Computed values

Crystal; Symmetry; Case; Theory; Remark; Theoretical band gap [eV]; measured
Ba2CoUO6; Fm-3m; -; HSE06; doubtful; 0.00; -
Cu6PbWS8; F-43m; -; CAM-B3LYP; -; 3.07; -
SnPt4S7Se3; P3m1; at 3 GPa; GFN1-xTB (tight binding); -; 0.00; -
Nb3W6Ta2Mo; Immm; at 4.5 GPa; r2SCAN+SOC; -; 0.00; -
K2CuAuI6; I4/mmm; -; PBEsol; doubtful: two programs disagree under PBEsol; 0.49; -
Ga5N3O3; Pmm2; -; evGW0@r2SCAN; -; 3.73; -
Na2SnS2Te; Imm2; -; HSE06; -; 2.44; -
L12 FePd3; -; at 2.5 GPa; HSE06; -; 0.00; FePd3 (Pm-3m) at ambient pressure: band gap 0 eV (a metal, no gap)
Ta2CrZn; P4/mmm; -; HSE06; -; 0.00; -
RbMgCuTe2; I-4m2; +1% uniaxial strain along [110]; HSE06; -; 2.60; -
Ca2MnO3; Immm; +2.4% uniaxial strain along [010]; PBEsol; -; 1.43; -
CaAuAs; I41md; -; mBEEF; -; 0.00; -
pentaborane; I4mm; -; DD-RSH-CAM; -; 8.61; -
Hf2SnO; Fdd2; at 8 GPa; r2SCAN; -; 0.00; -
Ti4NiAg; P4/mmm; -; HSEsol; -; 0.00; -
HfTiNi2Ge4; P4mm; -; HSE06; -; 0.00; -